PBEsol+DMFT run on FeCoB2 [Pmc21] finished: largest lasting moment of a d shell in the paramagnet = 0.628 μB, largest instantaneous moment of a d shell = 1.788 μB, mass enhancement of the quasiparticles = 1.719
r2SCAN+SOC run on Sc3GeTe2 [Fddd] finished: density of states within about 0.4 eV of the Fermi level = 0.422 states/eV per atom
SOGGA11 run on CuAg6 [I4/mmm, no. 139] finished: density of states within about 0.4 eV of the Fermi level = 0.275 states/eV per atom
HSE06 hybrid DFT run on FrICl2(10-10) [R-3m, no. 166], 10.9 Å thick finished: surface energy = 0.08 J/m2
PET-OMat-S (machine-learned potential) run on SnCoY [Pnma, no. 62], Al_Co center, substituted fraction x = 1/8 finished: substitution energy = 0.11 eV
PBEsol+D3(BJ) run on LaBrI2, S substituting for Br in a sheet, 1 in 8 finished: ionization potential = 6.21 eV
HSEsol run on MnAuAg [I4mm], (100) surface, 8.3 Å film finished: density of states within about 0.2 eV of the Fermi level = 0.333 states/eV per atom, spin polarisation near the Fermi level = -24.81 %, largest spin moment on one atom = 4.579 μB
RPA@r2SCAN run on WSeO6 [R-3] finished: energy of mixing from WO3 and SeO3 in the R-3c structure = -14.36 meV/atom
rMS-RPBEl run on Ru2YLaSi2 [P4mm, no. 99], Gd_Y center, substituted fraction x = 1/4 finished: density of states within about 0.4 eV of the Fermi level = 0.631 states/eV per atom, spin polarisation near the Fermi level = -0.49 %, net spin moment of the cell = 7.704 μB, largest spin moment on one atom = 6.929 μB
PBEsol+DMFT run on Fe2CoNi2 [R-3m] finished: largest lasting moment of a d shell in the paramagnet = 1.904 μB, largest instantaneous moment of a d shell = 2.432 μB
HSE06 hybrid DFT run on AlHf3N [Cmcm, no. 63] finished: density of states within about 0.4 eV of the Fermi level = 0.378 states/eV per atom
HSE06 hybrid DFT run on W4NiIr5Co6 [Pmm2], middle pair finished: density of states within about 0.4 eV of the Fermi level = 0.357 states/eV per atom, spin polarisation near the Fermi level = 28.67 %, largest spin moment on one atom = 1.896 μB